compound, system, theory, remark, log10 of the relative uptake rate on Mo(110) versus HfO₂ at 150 °C, log10 of the relative uptake rate on Mo(110) versus HfO₂ at 250 °C, log10 of the relative uptake rate on Mo(110) versus HfO₂ at 350 °C
bare Mo(110) as against amorphous HfO₂ with 6.7 × 10¹⁴ OH/cm², "initial uptake of tetrakis(dimethylamido)molybdenum with no inhibitor, precursor at 10 Pa", transition-state theory on optB88-vdW//r2SCAN+rVV10 (no better than guessing on published processes), "r2SCAN+rVV10 missed its lab check on sticking probabilities; first steps on ideal surfaces, not a film's selectivity; one patch of a glass that a learned potential made; this approach missed its lab check on selectivity; uptake on Mo(110) may be too high", 0.0, 0.1, 1.0